Calculated properties

bare W(110), surface W atom (bonded to 2 H and 10 W, and to C of the adsorbate; level with the adsorbate-free surface's top heavy atom) beside reacted Hf(NMe2)4 (split into C8H23HfN4 (on W) and H (on W)), coverage 0.88 per nm² | r²SCAN+rVV10 (remark: other products may be lower) | distance from W to its nearest bonded H neighbour 2.04 Å | max. W-H bond distance 2.14 Å | shortest W-W bond distance 2.70 Å | W-W bond length (max) 3.15 Å | tungsten–carbon bond distance to the adsorbate 2.44 Å